DFT results

Crystal & Case & Method & Remark & Result \\
\hline
interstitial H near the HfO$_{2}$/Si(001) interface & 6.9 Å into the amorphous HfO2 from interface 2, the lower (001) face of Si against HfO2, bonded to 1 O at charge +1, bonded to 2 Hf at charge -1 & DFT-HSE06 & one site in one model; one charge is only metastable; this method missed its lab check; includes rebonding & mass-weighted displacement ΔQ between the charge states (+1/-1) 15.4 amu^½ Å \\
non-crystalline RuO$_{2}$ skin on Ru(0001) carrying 3.8 OH groups per nm² (native oxide of ruthenium, modelled) & tetrakis(dimethylamido)hafnium adsorbed on a full inhibitor layer of acetic acid (bound by AcOH + OH* → C2H3O2* + H2O; 3.8 per nm²), less one molecule per cell,, supercell area of 1.57 nm² & r2SCAN+rVV10 & a better pose may have been missed; one patch of a glass that a learned potential made; the reference layer relaxed to a lower form & shortest distance from the molecule's H to the surface's Ru 2.51 Å; height of the precursor's Hf above the undisturbed layer's top heavy atom 0.3 Å; net Bader charge of the adsorbed molecule 0.25 e \\